With r2SCAN, we obtain for Ca4Ga2Al (10-11) (#166) (13.1 Å film) an average nearest-neighbour interatomic distance of 3.072 angstrom, a height difference between the highest and lowest nuclei in the film of 12.14 angstrom and a closest atom–atom distance of 2.955 angstrom.
With r2SCAN, we obtain for La3Ni2Ge2 (100) (#71) (8.5 Å film) an average nearest-neighbour interatomic distance of 2.625 angstrom, a height difference between the highest and lowest nuclei in the film of 6.564 angstrom and a closest atom–atom distance of 2.277 angstrom.
With r2SCAN, we obtain for WIrRh (010) (#11) (4.3 Å film) an average nearest-neighbour interatomic distance of 2.538 angstrom, a height difference between the highest and lowest nuclei in the film of 2.075 angstrom and a closest atom–atom distance of 2.528 angstrom.
With r2SCAN, we obtain for WRhPt (110) (#44) (8.9 Å film) an average nearest-neighbour interatomic distance of 2.629 angstrom, a height difference between the highest and lowest nuclei in the film of 6.749 angstrom and a closest atom–atom distance of 2.564 angstrom.
With PBEsol, we obtain for a (001)-oriented slab of Mg2Zr2Zn (about 10 Å thick (on the ordered crystal's own axes), with In for the outermost Mg) an average nearest-neighbour interatomic distance of 2.951 angstrom, a vertical distance between the top and bottom atoms of 7.925 angstrom and a first-neighbor distance from a substitutional site to the film's host atoms of 3.077 angstrom.
Calculations on ZrPd5In4 (101) (#123) (6.5 Å film) with PBEsol yield an average nearest-neighbour interatomic distance of 2.700 angstrom, a height difference between the highest and lowest nuclei in the film of 5.541 angstrom and a closest atom–atom distance of 2.657 angstrom.
With r2SCAN, we obtain for MgCu5 (100) (#12) (7.8 Å film) an average nearest-neighbour interatomic distance of 2.481 angstrom, a height difference between the highest and lowest nuclei in the film of 6.261 angstrom and a closest atom–atom distance of 2.411 angstrom.
Calculations on Rb2VF2Cl4 (110) (#12) (22.4 Å film) with HSE06 yield an average nearest-neighbour interatomic distance of 2.342 angstrom, a height difference between the highest and lowest nuclei in the film of 20.42 angstrom and a closest atom–atom distance of 1.765 angstrom.
With PBEsol, we obtain for a (11-20)-oriented slab of Mn2FeCo (about 7 Å thick, with Cr for the outermost Mn) (remark: doubtful) an average nearest-neighbour interatomic distance of 2.346 angstrom, a vertical distance between the top and bottom atoms of 6.245 angstrom and a first-neighbor distance from a substitutional site to the film's host atoms of 2.251 angstrom.
Calculations on RaPo3 (100) (#127) (8.2 Å film) with HSE06 yield an average nearest-neighbour interatomic distance of 3.282 angstrom, a height difference between the highest and lowest nuclei in the film of 7.663 angstrom and a closest atom–atom distance of 3.108 angstrom.
Calculations on Ba4Bi2O (100) (#107) (7.8 Å film) with r2SCAN yield an average nearest-neighbour interatomic distance of 2.976 angstrom, a height difference between the highest and lowest nuclei in the film of 5.932 angstrom and a closest atom–atom distance of 2.571 angstrom.
Calculations on the (100) surface of Pd7InGe2 (I4/mmm) (6.0 Å film) with r2SCAN yield an average nearest-neighbour interatomic distance of 2.541 angstrom, a height difference between the highest and lowest nuclei in the film of 4.142 angstrom and a closest atom–atom distance of 2.461 angstrom.
Calculations on Mg2Cd3S4Se (11-20) (#160) (6.2 Å film) with HSE06 yield an average nearest-neighbour interatomic distance of 2.448 angstrom, a height difference between the highest and lowest nuclei in the film of 4.713 angstrom and a closest atom–atom distance of 2.372 angstrom.
Calculations on the (001) surface of Sc2ZrN3 (Immm) (14.3 Å film) with r2SCAN yield an average nearest-neighbour interatomic distance of 2.186 angstrom, a height difference between the highest and lowest nuclei in the film of 12.56 angstrom and a closest atom–atom distance of 2.119 angstrom.
With r2SCAN, we obtain for IrRhPd (10-10) (#164) (4.7 Å film) an average nearest-neighbour interatomic distance of 2.557 angstrom, a height difference between the highest and lowest nuclei in the film of 3.996 angstrom and a closest atom–atom distance of 2.452 angstrom.
Calculations on the (11-20) surface of Au3Sb2 (R-3m) (7.9 Å film) with r2SCAN yield an average nearest-neighbour interatomic distance of 2.747 angstrom, a height difference between the highest and lowest nuclei in the film of 5.881 angstrom and a closest atom–atom distance of 2.722 angstrom.
Calculations on Ca3SnSe4 (110) (#123) (14.7 Å film) with HSE06 yield an average nearest-neighbour interatomic distance of 2.913 angstrom, a height difference between the highest and lowest nuclei in the film of 11.96 angstrom and a closest atom–atom distance of 2.807 angstrom.
Calculations on a (110)-oriented slab of AgZnTe2 (about 9 Å thick, with S for the outermost Te) with PBEsol yield an average nearest-neighbour interatomic distance of 2.455 angstrom, a vertical distance between the top and bottom atoms of 7.029 angstrom and a first-neighbor distance from a substitutional site to the film's host atoms of 2.240 angstrom.
Calculations on SrScSb (100) (#129) (4.5 Å film) with r2SCAN yield an average nearest-neighbour interatomic distance of 3.044 angstrom, a height difference between the highest and lowest nuclei in the film of 2.733 angstrom and a closest atom–atom distance of 2.920 angstrom.
With r2SCAN, we obtain for Ba2MgAu6Al (10-10) (#166) (7.9 Å film) an average nearest-neighbour interatomic distance of 2.730 angstrom, a height difference between the highest and lowest nuclei in the film of 7.208 angstrom and a closest atom–atom distance of 2.504 angstrom.
With PBEsol, we obtain for a (100)-oriented slab of MgY2S3 (about 8 Å thick ({110} on the underlying cubic axes), with La for the outermost Y) an average nearest-neighbour interatomic distance of 2.604 angstrom, a vertical distance between the top and bottom atoms of 6.137 angstrom and a first-neighbor distance from a substitutional site to the film's host atoms of 2.764 angstrom.
With r2SCAN, we obtain for TaTi2SiC4 (11-20) (#156) (4.9 Å film) an average nearest-neighbour interatomic distance of 1.921 angstrom, a height difference between the highest and lowest nuclei in the film of 3.458 angstrom and a closest atom–atom distance of 1.787 angstrom.
Calculations on PdCu2 (001) (#139) (8.9 Å film) with r2SCAN yield an average nearest-neighbour interatomic distance of 2.512 angstrom, a height difference between the highest and lowest nuclei in the film of 7.420 angstrom and a closest atom–atom distance of 2.454 angstrom.
Calculations on RhNi4Cu4 (001) (#139) (5.3 Å film) with PBEsol yield an average nearest-neighbour interatomic distance of 2.469 angstrom, a height difference between the highest and lowest nuclei in the film of 3.595 angstrom and a closest atom–atom distance of 2.460 angstrom.
With r2SCAN, we obtain for CaScBi2 (11-20) (#166) (12.7 Å film) an average nearest-neighbour interatomic distance of 3.015 angstrom, a height difference between the highest and lowest nuclei in the film of 11.75 angstrom and a closest atom–atom distance of 2.846 angstrom.
With r2SCAN, we obtain for In2GeSTe2 (110) (#107) (11.8 Å film) an average nearest-neighbour interatomic distance of 2.692 angstrom, a height difference between the highest and lowest nuclei in the film of 10.11 angstrom and a closest atom–atom distance of 2.363 angstrom.
With r2SCAN, we obtain for FrRbCu2Te2 (010) (#8) (6.5 Å film) an average nearest-neighbour interatomic distance of 2.774 angstrom, a height difference between the highest and lowest nuclei in the film of 4.898 angstrom and a closest atom–atom distance of 2.448 angstrom.
With HSE06, we obtain for BaCoTaO5 (110) (#15) (10.6 Å film) an average nearest-neighbour interatomic distance of 1.935 angstrom, a height difference between the highest and lowest nuclei in the film of 9.095 angstrom and a closest atom–atom distance of 1.737 angstrom.
Calculations on NbPd2 (010) (#71) (5.9 Å film) with r2SCAN yield an average nearest-neighbour interatomic distance of 2.754 angstrom, a height difference between the highest and lowest nuclei in the film of 3.947 angstrom and a closest atom–atom distance of 2.717 angstrom.
Calculations on Co2NiGa3 (110) (#123) (3.9 Å film) with r2SCAN yield an average nearest-neighbour interatomic distance of 2.466 angstrom, a height difference between the highest and lowest nuclei in the film of 2.354 angstrom and a closest atom–atom distance of 2.412 angstrom.
With HSE06, we obtain for BiTaO4 (010) (#8) (7.9 Å film) an average nearest-neighbour interatomic distance of 1.932 angstrom, a height difference between the highest and lowest nuclei in the film of 6.474 angstrom and a closest atom–atom distance of 1.806 angstrom.
Calculations on the (11-20) surface of Co2Ni2InSb (P-6m2) (6.4 Å film) with PBEsol (remark: not the ground state) yield an average nearest-neighbour interatomic distance of 2.506 angstrom, a height difference between the highest and lowest nuclei in the film of 4.931 angstrom and a closest atom–atom distance of 2.401 angstrom.